First-principles data

At the r2SCAN+rVV10 level, MoSi2(101) grown on Cu3VS4(110) (remark: this method failed a lab check: work of separation) shows a work of separation per unit area of 1.27 J m⁻².
According to r2SCAN+rVV10, Sb2Te3(0001) grown on GdScO3(110) has a work of separation per unit area of 0.36 J m⁻², a minimum distance across the interface d_min of 3.10 Å and an interface dipole (ID) of 0.52 eV.
At the r2SCAN+rVV10 level, NdCd(110) grown on RbHoO2(10-14) (remark: this method failed a lab check: work of separation) shows a work of separation per unit area of 0.98 J m⁻².
At the r2SCAN+rVV10 level, BaZnOS(010) grown on InGaP2(001) [zincblende (100)] shows a work of separation per unit area of 0.53 J m⁻², a minimum distance across the interface d_min of 2.59 Å and an interface dipole (ID) of -0.44 eV.
According to r2SCAN+rVV10, PaIr3(110) grown on AlInP2(100) [zincblende (110)] (remark: this method failed a lab check: work of separation) has a work of separation per unit area of 3.62 J m⁻².
According to r2SCAN+rVV10, NbB(010) grown on Sb2Se3(100) (remark: this method failed a lab check: work of separation) has a work of separation per unit area of 2.97 J m⁻².
At the r2SCAN+rVV10 level, SrS(100) grown on InGaZnO4(11-20) shows a work of separation per unit area of 0.74 J m⁻², a minimum distance across the interface d_min of 2.47 Å and an interface dipole (ID) of -1.15 eV.
At the r2SCAN+rVV10 level, the Ir(111)–Mg-terminated KMgF3(001) (cubic perovskite type) interface (remark: this method failed a lab check: a work of adhesion's change between two substrates) shows an interface separation energy of 0.56 J m⁻², a Wad (capped at 2γ_metal) of 0.56 J m⁻² and a wetting angle θ of 144 deg.
At the r2SCAN+rVV10 level, the Fe(110)–TaN-terminated TaN(10−11) (tungsten carbide structure) interface shows an interface separation energy of 4.08 J m⁻², a Wad (capped at 2γ_metal) of 4.08 J m⁻², a wetting angle θ of 64 deg and an interfacial spacing d of 1.96 Å.
At the r2SCAN+rVV10 level, LaMg(110) grown on ScAlN2(110) [wurtzite (10-10)] (remark: this method failed a lab check: work of separation) shows a work of separation per unit area of 1.78 J m⁻².
According to r2SCAN+rVV10, the Au(001)–Al2O3(0001) (corundum structure) interface (remark: this method failed a lab check: a work of adhesion's change between two substrates) has an interface separation energy of 0.98 J m⁻², a Wad (capped at 2γ_metal) of 0.98 J m⁻² and a wetting angle θ of 107 deg. Experiment gives Au on Al2O3 a work of adhesion of 0.53 J/m² (polycrystal, sintered at 1000 C in air).
At the r2SCAN+rVV10 level, Fddd TiSi2(111) on I-42d AgInTe2(110) (remark: this method failed a lab check: work of separation) shows a work of separation per unit area of 0.75 J m⁻².